Q: What does r2SCAN+U+rVV10 give for KTlVCl4 [I4mm]?
A: The magnetic moment is 0.00 μB per atom.

Q: What does r2SCAN give for Cs3CuF6 [C2/m]?
A: The hole mass (at 10° from a) is 48 m_e.